Computed values

[r2SCAN] SrIrIn (C2/m): calculated band gap with SOC = 0.00 eV